Relaxed structures from a DFT study of an O vacancy near the interface of HfO2 on Ga-terminated GaAs(001)

They can include metastable forms and reference structures, such as a clean host or a free molecule. Learned potentials proposed many of the starting structures, and made any amorphous part.

A periodic cell (As40Ga48H2Hf38O86, charge -1, net moment 1 μB), relaxed in r2SCAN:
214
Lattice="11.3358 0 0 0 11.3358 0 0.2078 -0.655 27.7449" pbc="T T T"
Ga 3.363 10.839 0.24
Ga 6.189 2.543 0.307
Ga 5.479 8.283 0.303
Ga 10.984 2.959 0.404
Ga 2.473 5.5 0.489
Ga 0.396 8.153 0.608
Ga 8.683 5.56 0.782
As 7.18 9.701 1.546
As 9.74 1.231 1.608
As 4.416 1.298 1.592
As 4.158 6.836 1.773
As 1.647 9.828 1.783
As 1.304 3.992 1.893
As 7.129 4.143 1.922
As 10.111 7.02 2.025
Ga 11.356 -0.071 3.023
Ga 5.786 11.125 3.035
Ga 2.932 2.601 3.113
Ga 8.579 2.665 3.218
Ga 5.671 5.567 3.227
Ga 8.533 8.472 3.198
Ga 2.878 8.325 3.254
Ga 0.081 5.502 3.388
As 1.462 1.247 4.547
As 7.137 1.228 4.576
As 4.287 4.081 4.591
As 7.136 6.98 4.608
As 4.343 9.785 4.568
As 10.017 9.849 4.577
As 9.945 4.077 4.693
As 1.513 6.94 4.725
Ga 8.589 -0.111 6.014
Ga 0.092 2.671 6.02
Ga 5.742 2.673 5.985
Ga 8.518 5.533 6.042
Ga 0.051 8.402 6.03
Ga 5.737 8.395 6.019
Ga 2.884 11.169 5.98
Ga 2.938 5.507 6.074
As 4.314 1.269 7.393
As 1.494 4.09 7.441
As 9.961 6.966 7.422
As 7.159 9.808 7.425
As 10.005 1.288 7.468
As 7.129 4.101 7.475
As 4.347 6.963 7.47
As 1.48 9.789 7.475
Ga 5.739 -0.112 8.83
Ga 2.952 2.7 8.823
Ga 11.394 5.529 8.799
Ga 8.548 8.382 8.831
Ga 11.401 -0.126 8.903
Ga 8.59 2.703 8.889
Ga 5.745 5.554 8.904
Ga 2.907 8.366 8.89
As 1.474 6.883 10.248
As 1.56 1.313 10.256
As 7.149 1.275 10.29
As 4.316 4.118 10.294
As 10.01 4.163 10.289
As 7.167 7.004 10.307
As 4.352 9.818 10.281
As 9.915 9.79 10.275
Ga 0.2 2.78 11.634
Ga 11.334 8.298 11.572
Ga 2.96 -0.083 11.703
Ga 5.761 2.721 11.693
Ga 2.875 5.495 11.737
Ga 8.6 5.602 11.706
Ga 5.76 8.439 11.739
Ga 8.468 -0.189 11.771
As 10.083 1.329 12.889
As 1.488 9.683 12.86
As 4.323 6.981 13.045
As 7.167 4.208 13.12
As 4.374 1.364 13.181
As 9.955 7.004 13.176
As 1.502 4.099 13.271
As 7.044 9.785 13.347
Ga 11.161 10.874 14.069
Ga 8.606 2.627 14.243
Ga 2.779 8.288 14.384
Ga 5.574 5.491 14.484
Ga 0.264 5.833 14.514
Ga 6.008 0.32 14.693
Ga 3.265 2.989 14.652
Ga 8.689 8.499 14.698
O 7.598 1.258 14.912
O 9.805 9.956 14.959
O 1.649 6.963 15.082
O 4.291 4.395 15.32
H 3.35 9.261 15.442
O 0.573 -0.13 15.732
O 9.056 2.972 16.038
O 3.138 2.027 16.178
O 5.94 6.1 16.192
O 11.092 5.45 16.283
O 8.219 7.801 16.377
O 5.836 0.831 16.495
O 10.91 8.12 16.493
O 5.488 9.125 16.844
Hf 1.665 0.923 17.027
Hf 7.843 1.458 17.019
Hf 10.486 10.182 16.96
O 0.781 2.77 17.128
Hf 1.414 7.007 17.146
O 3.333 -0.218 17.199
O 8.763 -0.198 17.214
O 3.478 7.268 17.182
Hf 10.416 3.814 17.291
Hf 4.236 5.255 17.275
Hf 6.398 7.583 17.509
O 2.208 5.138 17.649
O 1.681 8.984 17.786
Hf 9.731 7.32 17.885
Hf 3.774 9.31 17.891
Hf 4.566 1.395 17.968
O 11.379 0.287 18.187
O 4.09 3.477 18.284
O 9.267 5.306 18.311
O 6.571 1.993 18.632
O 9.191 2.338 18.556
O 5.351 6.072 18.722
O 10.302 9.151 18.749
Hf 2.002 3.554 18.891
O 0.207 6.93 18.866
O 7.924 7.804 18.904
O 2.487 1.53 18.968
O 4.931 -0.101 19.241
O 11.28 3.847 19.202
O 5.026 8.464 19.36
Hf 0.883 8.953 19.678
Hf 10.609 1.15 19.85
O 2.729 10.059 20.026
O 2.542 7.325 20.068
Hf 9.638 4.712 20.201
Hf 7.67 2.132 20.31
O 8.851 0.459 20.418
O 2.316 4.584 20.608
Hf 4.515 6.765 20.553
O 0.238 10.747 20.666
O 7.727 4.135 20.829
Hf 7.961 8.061 20.847
Hf 4.9 9.989 20.803
Hf 2.309 0.42 21.138
O 0.822 1.884 21.053
O 9.744 2.756 21.093
O 9.276 6.533 21.11
O 5.047 4.794 21.282
O 6.456 6.843 21.337
O 6.804 9.702 21.253
O 11.174 5.099 21.545
Hf 1.471 6.381 21.525
O 0.468 8.174 21.535
O 9.283 9.396 21.628
O 3.513 2.182 21.737
O 6.759 1.145 21.797
O 4.399 8.356 21.983
O 4.145 -0.091 22.153
Hf 8.094 -0.381 22.267
Hf 3.464 4.07 22.282
Hf 6.701 5.031 22.409
Hf 11.297 3.145 22.451
O 3.249 6.226 22.457
Hf 11.093 9.868 22.644
O 1.638 10.754 22.759
Hf 10.054 6.33 23.113
O 9.904 0.184 23.167
O 1.675 3.904 23.231
O 7.99 6.339 23.346
Hf 4.685 1.414 23.414
O 6.365 3.117 23.416
O 9.928 4.252 23.547
O 0.705 6.432 23.546
O 10.143 8.343 23.757
Hf 4.161 7.669 23.887
O 0.349 1.995 24.02
O 7.607 10.227 24.034
O 5.56 5.629 24.052
O 3.937 3.39 24.233
O 2.989 1.102 24.522
O 4.368 9.817 24.47
O 6.02 7.989 24.644
O 2.301 8.312 24.558
Hf 2.421 10.389 24.745
O 0.193 10.255 24.788
O 5.974 0.785 24.855
Hf 7.134 2.507 25.142
Hf 1.929 2.93 25.101
Hf 10.557 0.728 25.159
O 9.11 2.163 25.315
O 3.346 6.149 25.262
O 9.684 6.28 25.288
Hf 7.412 6.557 25.314
O 7.788 4.453 25.427
Hf 1.397 6.589 25.447
Hf 6.213 9.864 25.352
Hf 9.895 4.267 25.589
O 0.636 4.571 25.582
Hf 4.75 4.726 25.738
Hf 9.932 8.843 25.655
O 8.039 8.348 26.112
O 9.534 -0.605 26.398
O 0.505 1.805 26.457
O 5.811 3.058 26.575
O 11.447 7.949 26.58
O 3.104 3.869 26.673
O 5.878 6.207 26.727
O 2.463 10.637 26.653
O 4.986 9.16 27.188
H 8.282 5.868 27.441
O 1.732 6.265 27.538
O 10.032 3.714 27.577
Ga 8.042 -0.27 27.655

A periodic cell (As40Ga48H2Hf38O86, charge -1, net moment 1 μB), relaxed in r2SCAN:
214
Lattice="11.3358 0 0 0 11.3358 0 0.2078 -0.655 27.7449" pbc="T T T"
Ga 6.319 2.319 0.133
Ga 5.517 8.303 0.248
Ga 3.414 10.891 0.257
Ga 11.088 3.004 0.386
Ga 2.487 5.559 0.472
Ga 9.047 10.855 0.538
Ga 0.355 8.211 0.575
Ga 8.704 5.493 0.811
As 4.468 1.327 1.609
As 7.169 9.647 1.658
As 10.009 1.336 1.816
As 4.222 6.852 1.753
As 1.693 9.815 1.775
As 1.375 4.024 1.905
As 7.109 4.047 1.851
As 10.13 7.001 2.011
Ga 2.981 2.595 3.129
Ga 0.195 11.246 3.143
Ga 5.777 11.167 3.072
Ga 5.736 5.526 3.188
Ga 2.923 8.317 3.244
Ga 8.583 8.412 3.246
Ga 8.554 2.706 3.264
Ga 0.111 5.508 3.388
As 7.173 1.216 4.607
As 1.561 1.267 4.636
As 4.333 4.088 4.594
As 7.163 6.943 4.626
As 4.374 9.772 4.592
As 10.067 9.837 4.59
As 9.986 4.08 4.712
As 1.554 6.937 4.725
Ga 8.634 -0.129 6.032
Ga 5.777 2.678 6.001
Ga 0.096 8.391 6.045
Ga 5.769 8.375 6.031
Ga 2.953 11.16 6.037
Ga 0.12 2.668 6.052
Ga 2.975 5.503 6.077
Ga 8.561 5.527 6.068
As 4.371 1.27 7.429
As 10 6.964 7.442
As 7.194 9.792 7.433
As 10.034 1.278 7.488
As 1.531 4.091 7.454
As 7.165 4.096 7.492
As 4.374 6.954 7.484
As 1.517 9.78 7.497
Ga 2.983 2.699 8.839
Ga 0.093 5.523 8.816
Ga 8.58 8.375 8.847
Ga 0.095 -0.137 8.92
Ga 5.787 -0.123 8.852
Ga 8.617 2.692 8.906
Ga 5.773 5.547 8.916
Ga 2.939 8.356 8.909
As 1.587 1.306 10.263
As 7.185 1.265 10.314
As 4.346 4.114 10.31
As 10.036 4.157 10.297
As 1.503 6.878 10.266
As 7.187 7.002 10.316
As 4.387 9.81 10.293
As 9.941 9.784 10.293
Ga 0.22 2.769 11.637
Ga 11.355 8.289 11.586
Ga 2.99 -0.088 11.705
Ga 5.782 2.706 11.707
Ga 8.616 5.596 11.706
Ga 8.498 -0.2 11.796
Ga 2.907 5.494 11.75
Ga 5.786 8.434 11.762
As 10.109 1.323 12.904
As 1.513 9.684 12.857
As 7.181 4.207 13.119
As 4.34 6.985 13.072
As 4.396 1.345 13.192
As 9.965 6.992 13.178
As 1.53 4.085 13.262
As 7.073 9.775 13.37
Ga 11.194 10.87 14.079
Ga 8.615 2.624 14.236
Ga 2.776 8.286 14.398
Ga 5.586 5.475 14.493
Ga 0.279 5.808 14.486
Ga 6.015 0.296 14.722
Ga 3.275 2.968 14.651
Ga 8.718 8.483 14.721
O 7.586 1.272 14.908
O 9.841 9.939 14.958
O 1.618 6.981 15.067
O 4.295 4.379 15.319
H 3.312 9.275 15.469
O 0.611 -0.153 15.743
O 9.067 2.971 16.024
O 3.145 1.998 16.171
O 5.94 6.081 16.203
O 11.136 5.408 16.253
O 8.207 7.798 16.395
O 5.859 0.787 16.529
O 10.858 8.08 16.512
O 5.462 9.087 16.797
Hf 1.692 0.904 17.05
Hf 7.863 1.458 17.009
Hf 10.51 10.169 16.963
O 0.783 2.746 17.143
Hf 1.354 6.972 17.135
O 3.425 7.239 17.13
O 8.793 -0.2 17.198
O 3.37 -0.229 17.279
Hf 10.423 3.809 17.281
Hf 4.22 5.247 17.267
Hf 6.399 7.581 17.501
O 2.193 5.124 17.641
O 1.63 8.972 17.752
Hf 3.727 9.229 17.818
Hf 9.695 7.344 17.948
Hf 4.591 1.421 17.997
O 11.396 0.27 18.195
O 4.082 3.484 18.286
O 9.253 5.312 18.286
O 9.216 2.329 18.537
O 6.604 2.065 18.587
O 5.312 6.108 18.711
O 10.302 9.166 18.767
Hf 1.978 3.551 18.89
O 0.181 6.915 18.879
O 7.883 7.848 18.933
O 2.478 1.541 18.981
O 11.268 3.869 19.193
O 4.981 8.521 19.324
O 4.965 0.119 19.421
Hf 0.887 8.981 19.676
Hf 10.597 1.15 19.84
O 2.513 7.357 20.036
O 2.724 10.091 20.007
Hf 9.623 4.723 20.182
Hf 7.662 2.143 20.299
O 8.834 0.465 20.406
Hf 4.481 6.79 20.542
O 2.284 4.612 20.588
O 0.229 10.762 20.666
O 7.708 4.151 20.817
Hf 4.87 10.03 20.793
Hf 7.927 8.07 20.886
Hf 2.304 0.452 21.127
O 0.796 1.905 21.051
O 9.714 2.765 21.079
O 9.283 6.562 21.058
O 5.007 4.805 21.265
O 6.41 6.848 21.315
O 6.765 9.713 21.296
O 11.142 5.095 21.541
Hf 1.43 6.399 21.491
O 0.45 8.199 21.52
O 9.258 9.423 21.627
O 3.485 2.203 21.722
O 6.767 1.183 21.802
O 4.354 8.377 21.953
O 4.121 -0.077 22.181
Hf 8.075 -0.355 22.272
Hf 3.413 4.09 22.261
Hf 6.656 5.02 22.392
O 3.208 6.246 22.428
Hf 11.243 3.139 22.466
Hf 11.078 9.898 22.637
O 1.616 10.791 22.756
Hf 10.036 6.341 23.082
O 9.892 0.224 23.159
O 1.625 3.903 23.214
O 7.967 6.366 23.266
Hf 4.659 1.456 23.405
O 6.292 3.127 23.422
O 0.684 6.442 23.519
O 9.911 4.285 23.57
O 10.128 8.354 23.723
Hf 4.121 7.697 23.851
O 0.311 1.997 24.04
O 5.54 5.679 24.027
O 7.651 10.274 24.069
O 3.878 3.44 24.212
O 2.967 1.133 24.532
O 6.017 8.048 24.53
O 2.258 8.346 24.506
O 4.336 9.818 24.469
Hf 2.386 10.413 24.744
O 5.941 0.771 24.815
O 11.489 10.272 24.787
Hf 1.898 2.949 25.091
Hf 10.498 0.747 25.172
Hf 7.09 2.516 25.174
O 3.334 6.211 25.244
Hf 7.371 6.598 25.233
O 9.097 2.22 25.323
O 9.616 6.358 25.264
Hf 6.179 9.88 25.308
O 7.752 4.492 25.36
Hf 1.385 6.598 25.422
Hf 9.83 4.321 25.612
O 0.585 4.6 25.576
Hf 9.899 8.811 25.626
Hf 4.727 4.744 25.703
O 7.959 8.392 26.095
O 9.517 10.704 26.446
O 0.52 1.771 26.455
O 5.748 3.154 26.506
O 11.458 7.944 26.516
O 3.06 3.922 26.648
O 5.884 6.267 26.678
O 2.503 10.612 26.659
O 5.114 9.257 27.186
H 8.358 5.75 27.396
O 1.725 6.309 27.535
O 10.074 3.683 27.578

A periodic cell (As40Ga48H2Hf38O86, charge -1, net moment 1 μB), relaxed in r2SCAN:
214
Lattice="11.3358 0 0 0 11.3358 0 0.2078 -0.655 27.7449" pbc="T T T"
Ga 3.355 10.835 0.23
Ga 5.506 8.295 0.314
Ga 10.998 2.978 0.401
Ga 2.531 5.484 0.49
Ga 5.198 3.381 0.614
Ga 0.425 8.123 0.613
Ga 8.684 5.576 0.776
As 4.405 1.245 1.633
As 9.778 1.233 1.618
As 7.239 9.663 1.56
As 4.188 6.846 1.788
As 1.656 9.815 1.784
As 1.33 3.986 1.889
As 7.152 4.134 1.913
As 10.131 7.001 2.033
Ga 5.84 11.085 3.037
Ga 0.036 11.252 3.032
Ga 2.915 2.555 3.132
Ga 8.586 2.631 3.216
Ga 5.716 5.567 3.246
Ga 8.547 8.433 3.214
Ga 2.901 8.329 3.262
Ga 0.099 5.481 3.387
As 1.453 1.229 4.58
As 7.142 1.218 4.583
As 4.291 4.072 4.577
As 7.151 6.974 4.645
As 4.359 9.784 4.585
As 10.022 9.836 4.578
As 9.944 4.067 4.69
As 1.523 6.935 4.721
Ga 8.598 -0.12 6.018
Ga 0.082 2.662 6.031
Ga 5.739 2.671 5.983
Ga 0.061 8.393 6.031
Ga 5.739 8.387 6.04
Ga 2.895 11.162 5.997
Ga 2.947 5.498 6.066
Ga 8.53 5.518 6.059
As 4.322 1.266 7.403
As 1.499 4.084 7.438
As 9.971 6.959 7.43
As 7.167 9.803 7.433
As 10.004 1.276 7.48
As 7.132 4.087 7.481
As 4.348 6.948 7.479
As 1.488 9.776 7.482
Ga 5.747 -0.119 8.837
Ga 2.953 2.698 8.826
Ga 0.067 5.521 8.802
Ga 8.554 8.374 8.836
Ga 0.071 -0.138 8.908
Ga 8.589 2.69 8.897
Ga 5.748 5.541 8.91
Ga 2.912 8.354 8.897
As 1.563 1.306 10.257
As 7.152 1.266 10.302
As 4.319 4.109 10.305
As 10.011 4.155 10.288
As 1.479 6.874 10.255
As 7.165 7 10.308
As 4.359 9.809 10.285
As 9.918 9.782 10.282
Ga 0.197 2.77 11.631
Ga 11.335 8.288 11.574
Ga 2.967 -0.087 11.7
Ga 5.759 2.705 11.703
Ga 2.881 5.491 11.744
Ga 8.596 5.596 11.698
Ga 8.472 -0.198 11.781
Ga 5.765 8.435 11.75
As 10.085 1.323 12.895
As 1.491 9.682 12.852
As 7.163 4.205 13.113
As 4.322 6.982 13.06
As 4.376 1.346 13.194
As 9.95 6.993 13.171
As 1.506 4.085 13.265
As 7.049 9.781 13.36
Ga 11.177 10.876 14.073
Ga 8.599 2.626 14.235
Ga 2.763 8.286 14.385
Ga 5.57 5.477 14.484
Ga 0.26 5.812 14.491
Ga 5.999 0.302 14.726
Ga 3.26 2.974 14.652
Ga 8.702 8.494 14.697
O 7.573 1.275 14.914
O 9.823 9.948 14.955
O 1.617 6.97 15.064
O 4.284 4.383 15.321
H 3.303 9.269 15.462
O 0.601 -0.146 15.736
O 9.059 2.974 16.024
O 3.139 2.004 16.176
O 5.935 6.082 16.195
O 11.11 5.427 16.266
O 8.209 7.794 16.372
O 5.852 0.79 16.539
O 10.874 8.095 16.493
O 5.461 9.093 16.806
Hf 1.689 0.903 17.044
Hf 7.858 1.46 17.012
Hf 10.501 10.173 16.956
O 0.773 2.746 17.144
Hf 1.362 6.977 17.128
O 3.43 7.243 17.136
O 8.783 -0.199 17.203
O 3.37 -0.229 17.286
Hf 10.414 3.806 17.287
Hf 4.224 5.252 17.27
Hf 6.405 7.58 17.487
O 2.194 5.124 17.628
O 1.636 8.972 17.755
Hf 3.728 9.231 17.832
Hf 9.706 7.33 17.908
Hf 4.586 1.43 18.005
O 11.394 0.267 18.191
O 4.086 3.49 18.29
O 9.248 5.31 18.296
O 9.22 2.326 18.536
O 6.606 2.065 18.599
O 5.321 6.117 18.713
O 10.294 9.154 18.754
Hf 1.976 3.557 18.882
O 0.185 6.919 18.869
O 7.901 7.833 18.906
O 2.476 1.547 18.975
O 11.273 3.885 19.194
O 4.993 8.53 19.336
O 4.942 0.148 19.452
Hf 0.881 8.975 19.671
Hf 10.601 1.143 19.84
O 2.533 7.353 20.046
O 2.73 10.082 20.002
Hf 9.632 4.736 20.191
Hf 7.667 2.149 20.309
O 8.834 0.471 20.414
O 2.295 4.611 20.585
Hf 4.505 6.8 20.554
O 0.226 10.753 20.657
O 7.721 4.155 20.822
Hf 4.885 10.034 20.801
Hf 7.951 8.093 20.85
O 0.81 1.898 21.041
Hf 2.328 0.455 21.109
O 9.732 2.771 21.07
O 9.266 6.558 21.099
O 5.042 4.819 21.273
O 6.448 6.871 21.328
O 6.79 9.732 21.259
O 11.159 5.115 21.543
Hf 1.456 6.403 21.508
O 0.458 8.192 21.521
O 9.269 9.42 21.638
O 3.52 2.2 21.709
O 6.771 1.195 21.826
O 4.391 8.383 21.976
O 4.131 -0.083 22.195
Hf 3.44 4.09 22.241
Hf 8.083 -0.353 22.282
Hf 11.275 3.153 22.444
Hf 6.699 5.05 22.399
O 3.238 6.25 22.432
Hf 11.093 9.892 22.635
O 1.632 10.791 22.732
Hf 10.049 6.346 23.106
O 9.9 0.205 23.166
O 1.658 3.912 23.206
O 7.985 6.355 23.343
Hf 4.681 1.452 23.404
O 6.384 3.16 23.459
O 9.909 4.264 23.544
O 0.703 6.447 23.533
O 10.146 8.356 23.748
Hf 4.167 7.707 23.875
O 0.325 2.014 24.017
O 5.546 5.697 24.016
O 7.596 10.288 24.06
O 3.931 3.43 24.186
O 2.981 1.139 24.515
O 2.296 8.34 24.531
O 4.369 9.835 24.479
O 6.033 8.04 24.637
Hf 2.415 10.416 24.72
O 0.209 10.267 24.761
O 5.938 0.819 24.867
Hf 1.918 2.948 25.081
Hf 10.551 0.732 25.163
Hf 7.115 2.517 25.187
O 3.341 6.197 25.239
O 9.093 2.16 25.345
O 9.678 6.305 25.287
Hf 7.413 6.597 25.312
Hf 1.391 6.602 25.439
Hf 6.191 9.911 25.369
O 7.784 4.476 25.453
Hf 9.882 4.28 25.585
O 0.62 4.597 25.563
Hf 4.733 4.787 25.667
Hf 9.957 8.831 25.657
O 8.045 8.385 26.118
O 0.504 1.821 26.448
O 9.627 10.692 26.419
O 5.753 3.126 26.543
O 3.089 3.894 26.619
O 11.473 7.938 26.585
O 2.475 10.643 26.633
O 5.872 6.239 26.704
O 5.025 9.191 27.198
H 8.276 5.903 27.459
O 1.767 6.249 27.533
O 10.033 3.726 27.572
Ga 8.125 -0.271 27.674

A periodic cell (As40Ga48H2Hf38O86, charge -2), relaxed in r2SCAN:
214
Lattice="11.3358 0 0 0 11.3358 0 0.2078 -0.655 27.7449" pbc="T T T"
Ga 5.502 8.3 0.334
Ga 3.4 10.887 0.279
Ga 11.028 2.986 0.416
Ga 2.743 5.368 0.536
Ga 4.925 3.664 0.618
Ga 0.534 8.041 0.636
Ga 8.68 5.564 0.804
As 4.478 1.31 1.623
As 9.774 1.256 1.625
As 7.246 9.671 1.579
As 1.667 9.828 1.785
As 1.35 3.997 1.907
As 7.103 4.118 1.866
As 4.187 6.942 1.873
As 10.154 7.001 2.029
Ga 5.837 11.121 3.033
Ga 0.035 11.261 3.022
Ga 2.929 2.537 3.125
Ga 8.567 2.683 3.197
Ga 5.748 5.601 3.237
Ga 8.574 8.443 3.213
Ga 2.919 8.415 3.316
Ga 0.111 5.492 3.392
As 1.458 1.234 4.588
As 7.158 1.244 4.586
As 4.301 4.095 4.567
As 4.383 9.841 4.634
As 10.032 9.853 4.589
As 9.95 4.083 4.699
As 1.536 6.961 4.727
As 7.173 6.995 4.66
Ga 2.902 -0.138 6.024
Ga 8.605 -0.096 6.019
Ga 0.091 2.676 6.029
Ga 5.746 2.698 5.974
Ga 0.071 8.407 6.037
Ga 5.756 8.407 6.05
Ga 2.961 5.514 6.06
Ga 8.545 5.537 6.067
As 4.332 1.303 7.42
As 1.507 4.103 7.441
As 9.981 6.979 7.445
As 7.178 9.826 7.447
As 10.014 1.295 7.49
As 7.14 4.107 7.49
As 4.358 6.966 7.486
As 1.494 9.795 7.497
Ga 5.751 -0.094 8.841
Ga 2.961 2.727 8.837
Ga 0.077 5.537 8.807
Ga 8.563 8.394 8.846
Ga 0.077 -0.118 8.916
Ga 8.596 2.71 8.901
Ga 5.757 5.561 8.914
Ga 2.919 8.37 8.901
As 1.569 1.328 10.267
As 7.157 1.288 10.311
As 4.324 4.136 10.317
As 10.021 4.174 10.299
As 1.486 6.891 10.266
As 7.177 7.015 10.319
As 4.362 9.83 10.291
As 9.926 9.802 10.296
Ga 0.206 2.791 11.645
Ga 11.341 8.305 11.584
Ga 2.965 -0.072 11.708
Ga 5.765 2.732 11.707
Ga 8.609 5.611 11.714
Ga 5.766 8.448 11.745
Ga 8.474 -0.18 11.785
Ga 2.883 5.509 11.755
As 10.088 1.341 12.902
As 1.493 9.694 12.87
As 7.173 4.221 13.133
As 4.331 6.995 13.061
As 4.374 1.376 13.192
As 9.957 7.016 13.19
As 1.504 4.113 13.286
As 7.046 9.792 13.357
Ga 11.156 10.877 14.074
Ga 8.603 2.632 14.254
Ga 2.784 8.301 14.395
Ga 5.586 5.509 14.498
Ga 0.263 5.845 14.529
Ga 6.009 0.329 14.694
Ga 3.269 3.007 14.659
Ga 8.684 8.507 14.713
O 7.606 1.254 14.921
O 9.799 9.965 14.968
O 1.651 6.975 15.093
O 4.305 4.406 15.328
H 3.355 9.27 15.453
O 0.566 -0.127 15.737
O 9.036 2.985 16.051
O 3.13 2.054 16.19
O 5.945 6.118 16.209
O 11.072 5.464 16.291
O 8.219 7.817 16.395
O 5.826 0.858 16.491
O 10.914 8.134 16.5
O 5.492 9.143 16.856
Hf 1.653 0.939 17.023
Hf 7.834 1.464 17.032
Hf 10.481 10.192 16.97
O 0.764 2.786 17.112
O 3.321 -0.201 17.17
O 8.752 -0.193 17.225
Hf 1.423 7.03 17.157
O 3.488 7.283 17.201
Hf 10.4 3.828 17.298
Hf 4.239 5.271 17.282
Hf 6.389 7.599 17.538
O 2.206 5.147 17.627
O 1.689 9.003 17.795
Hf 9.732 7.329 17.893
Hf 3.783 9.35 17.91
Hf 4.551 1.403 17.963
O 11.369 0.306 18.187
O 4.088 3.489 18.286
O 9.262 5.318 18.324
O 9.175 2.342 18.563
O 6.556 1.983 18.65
O 5.354 6.07 18.737
O 10.304 9.16 18.757
O 2.479 1.541 18.949
Hf 1.992 3.566 18.868
O 0.21 6.939 18.866
O 7.928 7.813 18.921
O 4.916 -0.148 19.184
O 11.273 3.852 19.199
O 5.038 8.46 19.364
Hf 0.89 8.961 19.691
Hf 10.604 1.15 19.863
O 2.728 10.073 20.024
O 2.54 7.348 20.078
Hf 9.641 4.722 20.214
Hf 7.663 2.14 20.323
O 8.841 0.469 20.438
O 2.308 4.617 20.566
Hf 4.519 6.769 20.569
O 0.23 10.752 20.668
O 7.73 4.144 20.826
Hf 4.909 9.997 20.805
Hf 7.964 8.062 20.868
Hf 2.306 0.427 21.146
O 0.813 1.89 21.056
O 9.738 2.76 21.095
O 9.282 6.538 21.124
O 5.071 4.785 21.299
O 6.808 9.712 21.259
O 6.458 6.849 21.352
Hf 1.471 6.397 21.54
O 0.461 8.181 21.54
O 11.179 5.102 21.554
O 3.52 2.18 21.668
O 9.277 9.401 21.656
O 6.73 1.151 21.804
O 4.401 8.375 21.972
O 4.155 -0.074 22.135
Hf 3.445 4.061 22.218
Hf 8.09 -0.375 22.295
Hf 6.725 5.03 22.434
O 3.266 6.229 22.438
Hf 11.275 3.143 22.468
Hf 11.097 9.873 22.666
O 1.649 10.753 22.751
Hf 10.069 6.333 23.137
O 9.899 0.173 23.194
O 1.672 3.888 23.205
Hf 4.726 1.45 23.381
O 8.003 6.358 23.363
O 6.45 3.123 23.456
O 9.908 4.254 23.556
O 0.727 6.44 23.557
O 10.16 8.346 23.774
Hf 4.175 7.706 23.889
O 0.317 1.977 24.016
O 5.59 5.675 24.039
O 3.982 3.401 24.13
O 7.582 10.268 24.057
O 3.002 1.119 24.479
O 4.384 9.841 24.456
O 2.322 8.33 24.564
O 6.03 8.03 24.675
O 0.233 10.247 24.785
Hf 2.428 10.398 24.754
O 5.944 0.806 24.858
Hf 1.94 2.901 25.062
Hf 10.559 0.709 25.199
Hf 7.125 2.5 25.221
O 3.378 6.194 25.216
O 9.696 6.296 25.304
Hf 7.422 6.585 25.34
O 9.11 2.14 25.388
Hf 6.186 9.914 25.385
O 7.798 4.463 25.463
Hf 1.432 6.529 25.485
Hf 9.889 4.265 25.613
O 0.607 4.574 25.55
Hf 4.748 4.764 25.665
Hf 10.005 8.777 25.698
O 8.081 8.364 26.129
O 9.664 10.645 26.445
O 0.523 1.801 26.455
O 5.742 3.118 26.511
O 3.043 3.877 26.507
O 11.533 7.874 26.613
O 5.875 6.229 26.728
O 2.531 10.665 26.654
O 5.043 9.204 27.209
H 8.31 5.896 27.459
O 10.051 3.725 27.593
O 1.874 6.162 27.558
Ga 8.132 -0.302 27.672
